| compound | case | method | remark | mean ICOHP of the intact Nb–Nb back bonds before modification, for surface Nb bonded to 3 H of the added atoms [eV] | bond-averaged ICOHP for intact back bonds from surface Nb with 3 added H to neighboring Nb, after modification [eV] |
|---|---|---|---|---|---|
| Nb(110) slab, initially bare, with H surface coverage of 13.0 atoms per square nanometre | 0.92 nm² cell | r2SCAN+rVV10 | from a provisional projection | -2.13 | -1.85 |